compound	symmetry	method	result
HoPtAs	P6$_3$/mmc	r2SCAN	plasma frequency ω$_p$ 3.09 eV; √⟨v_F²⟩ 5.82 ×10⁵ m/s; resistivity–mean free path product (ρλ) 31.6 ×10⁻¹⁶ Ω m²; plasma frequency along the direction where it is lowest 2.70 eV; ω$_p$,max 3.74 eV; ρλ along the most favorable axis 19.5 ×10⁻¹⁶ Ω m²
La$_2$MgZn$_3$Al$_4$	P-4m2	r2SCAN	E$_{form}$ -0.4 eV/atom
Sc7Zr2	Cmcm	r2SCAN	n(Sc 3d) per atom summed over filled states 1.8; scandium 3d band centre (filled states only, Fermi level at zero) -0.91 eV; n(Zr 4d) per atom summed over filled states 3.3; zirconium 4d band centre (filled states only, Fermi level at zero) -0.98 eV
PuICl	P3m1	r2SCAN+rVV10	CIELAB lightness 39; CIELAB a* 4; b* coordinate in CIELAB colour space -1; C*$_{ab}$ 4
BaCa$_3$Ni	Pmn2$_1$	r2SCAN+rVV10	n(Ba 5p) per atom summed over filled states 6.0; barium 5p band centre (filled states only, Fermi level at zero) -14.26 eV; n(Ni 3d) per atom summed over filled states 9.2; nickel 3d band centre (filled states only, Fermi level at zero) -1.66 eV
Eu$_{11}$Cd$_6$Sb$_{12}$	C2/m	r2SCAN+rVV10	Eu-5d N(E$_F$) per eV per Eu atom 0.074; Eu-4f N(E$_F$) per eV per Eu atom 0.26; Cd-4d N(E$_F$) per eV per Cd atom 0.002; Sb-5s N(E$_F$) per eV per Sb atom 0.004; Sb-5p N(E$_F$) per eV per Sb atom 0.058
FeCoPdPt	I-4m2	r2SCAN	ρ × λ (worst axis) 11.8 ×10⁻¹⁶ Ω m²; charge-current spin polarization P$_j$ 57 %
Sc$_8$CO$_3$N$_3$	R-3m	r2SCAN	modulus of rigidity 121 GPa; elastic modulus 293 GPa; Poisson coefficient 0.21; mass density 4.18 g/cm3; bulk modulus (K) 171 GPa; universal anisotropic index 0.08